Compound	Method	Remark	E_seg relative to the same defect in bulk RhAl (negative = bound) [eV]
in-plane Rh-vacancy migration at the Σ3(112)[1-10] symmetric tilt GB in RhAl (CsCl type)	DFT (PBEsol)	not checked against measurements	-0.03